Calculated properties

With r²SCAN molecular dynamics, we obtain for the recoil ejection of W from the surface of initially bare W(110), then modified (added O: 3.5 per nm²) (kick along the outward normal to the W atom, which has 10 W-W and 1 W-O bonds to the surface and lies 1.15 Å below the highest atom, 0.85 nm² cell at 0 K, one trajectory after a recoil of 12.17 eV) a kinetic energy of the W along the normal (at 155.31 fs) of 1.07 eV, a kinetic energy of the W along the normal (at 209.31 fs) of 0.65 eV and a kinetic energy of the W along the normal (at 275.31 fs) of 0.47 eV.